Calculated properties

DD-PBE0 on HSE06 geometries run on β-Si3N4, Si(N) center, q = +2, S = 1/2, 3-fold coordinated N site with a mean Si–N distance of 1.73 Å, approximate C1 symmetry finished: combined contribution of all nitrogen atoms to the net spin magnetisation = 0.41 electrons, combined contribution of all silicon atoms to the net spin magnetisation = 0.58 electrons
DD-PBE0 on HSE06 geometries run on Si2N2O (Cmc21), vacancy of N, charge 0, spin 1/2, about C1 symmetry (remark: a lower, rearranged state exists; the state is in doubt) finished: combined contribution of all nitrogen atoms to the net spin magnetisation = 0.18 electrons, combined contribution of all oxygen atoms to the net spin magnetisation = 0.09 electrons, combined contribution of all silicon atoms to the net spin magnetisation = 0.72 electrons